Calculated properties

At the r2SCAN level, B_i migration in IrO2 [#136] (at the highest-energy transition state for diffusion along [001], B coordinated by 4 O) shows a ħω of B (softer of two modes perpendicular to the path, fixed host) of 86 meV and a higher B vibrational frequency ħω normal to the jump path in a rigid host lattice of 136 meV.